Simulation summary

crystal	method	remark	Young's modulus (Y) [GPa]	average bond length [Å]	formation energy [eV atom⁻¹]	pressure (−Tr(σ)/3) [GPa]
amorphous Si₀.₂₉₃B₀.₁₉₅C₀.₅₁₂:H (18 at.% H, 1.778 g/cm3)	r2SCAN+rVV10	a learned potential made the glass	115	1.799	0.187	-4.2